Calculated properties

| crystal | symmetry | theory | electron effective mass m* [m₀] |
|---|---|---|---|
| ordered CdBr0.5Cl1.5 | Fmm2 | RPBE+D3 | 0.37 |
| ordered W0.5Mo0.5S0.5Te1.5 | Imm2 | SCAN | 0.61 |
| Sc2Ge2S5 | P-3m1 | GLLB-SC | 0.40 |
| B6AsP2Sb3 | P31m | rSCAN | 0.34 |